[DFT-PBEsol] an SnS-type monolayer of SiGeS2 (Si and S above, Ge and S below), in a form with the polar displacement along the diagonal, on its own relaxed lattice (remark: not checked against measurements; the gap closes away from the polar form, so it's sensitive to the k-mesh): energy relative to the polar form = 66.13 meV per 4-atom cell